At the HSE06 on r2SCAN geometries level, an O atom (bonded to 3 In; 3.42 Å from the defect) at an O vacancy (charge +2; the missing O was bonded to 2 In and 1 Ga; nearest metals Ga at 2.1 Å, In at 2.5 Å, In at 2.5 Å, Ga at 2.6 Å and Ga at 3.3 Å) in amorphous InGaZnO4 (remark: such values missed their lab check; a learned potential made the glass) shows a ¹⁷O quadrupolar coupling constant C_Q of 5.31 MHz.